First-principles data

Q: What does B2GP-PLYP-D3(BJ)//ωB97X-D3(BJ) give for the gas-phase ion-pair formation e⁻ + RuF → Ru⁺ + F⁻ + e⁻ (remark: not checked against measurements; an atom's spin-orbit lowering may be too small)?
A: The thermochemical threshold energy at 0 K is 8.06 eV.